Calculated properties

Ir(111) (one adatom), reaction Ir(acac)* → Ir(acac)(g) at the added Ir atom (originally bonded to 3 Ir), surface unit cell of 1.59 nm² / RPBE//r²SCAN+rVV10 (remark: not checked against measurements) / E$_{des}$ of the etch product: 4.21 eV
m-phase Hf$_{0.5}$Zr$_{0.5}$O$_{2}$ with P21/c symmetry, epitaxial constraint: polar phase (001), biaxial strain -1%, orientation of lowest energy for this phase, 1 SQS, Hf$_{16}$Zr$_{16}$O$_{64}$ / r²SCAN+rVV10 / density: 8.146 g/cm³ / ω$_{eff}$ of the polar phonons: 359 1/cm
O-deficient site (V_O) with added F close to the a-HfO$_{2}$/a-In$_{3}$GaZn$_{2}$O$_{8}$ interface, 0.5 Å from interface 1 on the amorphous In$_{3}$GaZn$_{2}$O$_{8}$ side / HISS (remark: one site in one model; a lower structure may be missing; not checked against measurements) / binding energy of F relative to a free F atom (positive if bound), Fermi level at the VBM of amorphous In$_{3}$GaZn$_{2}$O$_{8}$: 3.47 eV / E$_{bind}$ of F (isolated-atom reference, positive = stable against loss of the atom), E$_{F}$ at mid-gap of amorphous In$_{3}$GaZn$_{2}$O$_{8}$: 5.07 eV
one Cl atom replacing one O atom in amorphous In-Ga oxide (In:Ga atomic ratio 1:1), parent site O, CN = 4: Ga (2.02 Å), In (2.09, 2.17, 2.33 Å) / HSE06 (relaxed in HSE06) (remark: a learned potential made the glass; not checked against measurements; one site in one model) / energy of the oxygen vacancy filling reaction with half a molecule of Cl$_{2}$ (defect charge 0 unfilled and +1 filled, Fermi level at the conduction band minimum, negative if favoured): -0.66 eV / energy of the oxygen vacancy filling reaction with half a molecule of Cl$_{2}$ (defect charge +2 unfilled and +1 filled, Fermi level at the conduction band minimum, negative if favoured): -2.22 eV
methylated amorphous SiO$_{2}$ with 2.8 × 10¹⁴ Si-CH$_{3}$/cm² and 1.4 × 10¹⁴ OH/cm² (SiOCH model), reaction O-[C3H9Si]* + Ru(acac)2(CO)2 → O-Ru(acac)(CO)2* + [C3H9Si]acac (Ru(acac)2(CO)2 = bis(acetylacetonato)dicarbonylruthenium) at a full inhibitor layer of (dimethylamino)trimethylsilane (bound by SiMe3(NMe2) + H* → SiC3H9* + C2H7N; 0.7 per nm²), 1.45 nm² surface unit cell / r²SCAN+rVV10 (remark: one patch of a glass that a learned potential made; the slab may have a lower form) / reacting Si-O distance at the transition state (shorter of two): 2.02 Å / reacting Si-O distance at the transition state (longer of two): 2.11 Å / transition-state Ru···O separation, minimum of 3 reacting pairs: 2.05 Å / reacting Ru-O distance at the transition state, longest of 3: 2.12 Å
IrSi (Pnma), free-standing 0.74 nm diameter [010] nanowire, 10 atoms per repeat, as Ir5Si5, 300 K, current along the wire / RPBE on rescaled r²SCAN geometries (remark: not checked against measurements; functionals differ widely on its moments; its moments gain little, and may vanish with more k-points) / ballistic conductance G$_{b}$: 3.92 G₀ / ballistic conductance per unit cross-sectional area: 0.684 ×10¹⁵ S/m² / ballistic conductance per area normalized to the bulk value: 1.01 / fraction of bulk conductivity at the same constant scattering time: 0.637
free-standing HfO$_{2}$ slab (parent phase: antipolar orthorhombic Pbca, orientation: (010), cation layers: 4), orientation given in the axes of a 10.0 × 5.2 × 5.0 Å cell, both faces clean / r²SCAN+rVV10 (remark: not checked against measurements; it may have no barrier to the lower form; only metastable; the k-mesh can miss a band edge) / energy from the valence band maximum to the vacuum level (average of both surfaces): 8.33 eV / depth of the conduction band minimum below the vacuum level, averaged over both faces: 4.26 eV / theoretical E$_{gap}$ (counting any surface states): 4.1 eV
the gas-phase dissociative electron attachment e⁻ + ZrI → Zr + I⁻ / r²SCAN-D4//ωB97X-D3(BJ) (remark: not checked against measurements; a ground state's spin is unsure; an atom's spin-orbit lowering may be too small) / 0 K thermochemical limit for the reaction: 0.66 eV
MgAl2O4 spinel (Fd-3m), Cu on Al's site / DD-RSH-CAM (remark: this method missed its lab check on levels) / full width at half maximum of the emission band at 300 K for electron capture at charge 0: 0.86 eV
isolated system of one neutral nitrogen atom and one neutral tungsten atom, lowest unrestricted SCF solution located / scalar-relativistic r²SCAN / expectation value of the S² operator with the atoms 1.1 Å apart: 3.76 / expectation value of the S² operator with the atoms 1.2 Å apart: 3.76 / expectation value of the S² operator with the atoms 1.3 Å apart: 3.77 / expectation value of the S² operator with the atoms 1.4 Å apart: 3.77 / expectation value of the S² operator with the atoms 1.5 Å apart: 3.78
outward diffusion of H at the Ru/Si-terminated CsCl-type RuSi(110) surface, 1.4 H atoms/nm², from the lowest-energy site at a depth of 2.15–4.3 Å to the lowest-energy site within 2.15 Å below the surface / rev-vdW-DF2 (remark: not checked against measurements) / overall energy barrier without zero-point correction: 0.18 eV / zero-point energy (ZPE) contribution to the activation barrier: -0.06 eV / pre-exp. factor (300 °C): 1e+13 s⁻¹
Si on Ti's site in a stack of amorphous HfO2 between TiN(001) electrodes with 5.2 more O per nm², 0.9 Å from the electrode's outer plane at interface 1, at a site bonded to 5 N + 1 O, 8.6×10¹³ per cm² / PBEsol (remark: one site in one model; the defect moves or rebonds away from this site; includes another atom's leaving its site; only its sign was checked against measurements) / shift in electron barrier height (positive if the EWF increases): -0.32 eV
lanthanum- and tantalum-doped TiO$_{2}$ anatase (1 La and 1 Ta in place of titanium in 16 formula units), lowest-energy arrangement identified, zero stress, space group C2, ideal anatase setting with a ≤ b, monodomain, clamped (constant-strain) response at 0 K / PBEsol (remark: the same calculation in r2SCAN+rVV10 missed its lab check; the cell is polar, so this may be a frozen ferroelectric's response) / effective k value along b over ±1 MV/cm: 43.3 / polarisation response to a 1 MV/cm field along b, in the less polarisable sense: 3.71 μC/cm² / W$_{st}$ (1 MV/cm, E ∥ b, stiffer sense): 1.84 J/cm³ / field-induced polarization at 1 MV/cm along b in the softer sense: 3.78 μC/cm² / energy storage density at 1 MV/cm along b, in the softer direction: 1.89 J/cm³
W(CO)$_{6}$ on the unpassivated (111) face of bixbyite-phase In$_{2}$O$_{3}$, molecularly adsorbed at 0.56 per nm² / rev-vdW-DF2//r²SCAN+rVV10 (remark: not checked against measurements; the gap nearly closes, so it's sensitive to the cell and method; a bond of the surface opens) / adsorption energy E$_{ads}$ (negative = exothermic): -0.66 eV
clean (010) face of orthorhombic NiSi (Pnma, shortest axis b), surface Ni atom (bonded to 5 Si, and to Ga of the adsorbate; 0.1 Å below the adsorbate-free surface's top heavy atom) beside reacted GaEt3 (split into C2H5Ga (on Ni) and 2 × C2H5 (on Si)), 0.89 nm⁻² coverage / PBEsol ΔSCF on r²SCAN+rVV10 geometries (remark: its lab check passed, but had no case like this; the thin slab distorts; the surface is metastable, as it has a lower form; its calibration, in a metal, may not carry over; other products may be lower) / binding energy E$_{b}$ of the nickel 2p3/2 level with respect to the Fermi energy after calibration to one experimental line: 853.21 eV
amorphous In-Ga-Zn oxide (In:Ga:Zn = 5:1:3), O atom (neighbours Zn at 1.99 Å (which has 4 O), Zn at 1.99 Å (4 O), Ga at 2.05 Å (5 O), In at 2.10 Å (5 O)), defect-free, quenched sample 3 / HSE06 ΔSCF on r²SCAN geometries (remark: not checked against measurements; a learned potential made the glass) / core-electron binding energy shift ΔCEBE of O 1s from the O mean in the defect-free film: -0.07 eV
bond cleavage in gaseous C$_{2}$F$_{3}$Br⁻ yielding C$_{2}$F$_{3}$⁻ and a neutral Br atom, parent molecule: bromotrifluoroethylene / ωB97M-V//ωB97X-D3(BJ) (remark: not checked against measurements) / 0 K dissociation energy: 1.68 eV
MoP (P-6m2), free-standing 1.11 nm thick (0001) film, 7 atomic layers, both faces Mo-terminated / RPBE on rescaled r²SCAN geometries (remark: this method missed its lab check on elements' work functions) / workfunction ϕ: 3.91 eV
MoSi$_{2}$ (I4/mmm), C11b crystal, pulled along [001], hydrostatic confining pressure held at 4 GPa, other stresses relaxed, stress and strain exclude the hydrostatic preload / r2SCAN (remark: past the first instability in r2SCAN) / H(ε = 12.5%) − H(ε = 0) in tension: 233.3 meV atom⁻¹ / H(ε = 15%) − H(ε = 0) in tension: 310.0 meV atom⁻¹ / H(ε = 17.5%) − H(ε = 0) in tension: 389.7 meV atom⁻¹ / H(ε = 20%) − H(ε = 0) in tension: 470.2 meV atom⁻¹ / H(ε = 22.5%) − H(ε = 0) in tension: 549.2 meV atom⁻¹
electron-impact fragmentation of TaF$_{5}$(OH$_{2}$) gas into the anion TaF$_{5}$⁻ and the cation H$_{2}$O⁺ / PBE0-D3(BJ)//ωB97X-D3(BJ) (remark: not checked against measurements) / 0 K thermochemical limit for the reaction: 12.13 eV
Hf–O bond cleavage in Hf(OH)$_{3}$-OHf(OH)$_{3}$ (a cluster model of HfO$_{2}$) by F⁻ in aqueous solution, 1 further explicit water, etchant at 1 mol/L, a path on which the metal first binds the new group / ωB97M-V/C-PCM//B3LYP-D4 (remark: this method missed its lab check; the change with temperature is unreliable; the metal has fewer neighbors than in many solids, so may react far more easily than its film; the metal may hold too few waters; with so few waters the separated reactants lie too high, so the etchant seems too reactive; ωB97M-V's barriers on metals are below measured ones; forms with a further bridge, which can be much lower, were left out) / log10 of the Eyring rate constant per bond (s⁻¹) at 80 °C and 1 M etchant: 1.1
reaction Rh(EtCp)(cod)* → Rh(cod)* + (EtCp)* on Rh(111), cod: 1,5-cyclooctadiene / r²SCAN+rVV10//rev-vdW-DF2 (remark: this method puts whole depositions too far uphill; the slab's lower magnetic state isn't used) / ΔE of reaction with adsorbates at infinite separation: -2.32 eV
fluorinated anatase TiO$_{2}$(101) at 10.3 F/nm², reaction Ti* + 4 F* + 3 Sn(acac)2(g) → Ti vacancy + TiF(acac)3(g) + 3 SnF(acac)(g) at a top Ti atom (originally bonded to 4 O and 2 F), surface unit cell of 1.16 nm² / r²SCAN+rVV10 (remark: this method missed its lab check on which materials etch) / overall energy of reaction per atom etched: 3.65 eV
ordered inverse spinel Zn$_{2}$SnO$_{4}$ (P4$_{1}$22), interstitial Al / r2SCAN (remark: the guest may have taken a host atom's site) / Bader charge of the Al atom in charge state +3: 2.59 e